Computed values

A surface Mo atom (bonded to H and 10 Mo; level with the adsorbate-free surface's top heavy atom; one of 6 alike) beside reacted GeH4 (split into GeH (on Mo) and 3 × H (on Mo)) on pristine Mo(110) (surface concentration Γ = 0.89 nm⁻²) was studied in PBEsol ΔSCF on r2SCAN+rVV10 geometries (remark: its lab check passed, but had no case like this; other products may be lower), where its core-level Mo 3d5/2 binding energy (from the Fermi level, calibrated to one measured line) equals 227.71 eV and its core-level Mo 3d5/2 binding-energy shift (relative to the substrate's own line) equals -0.19 eV.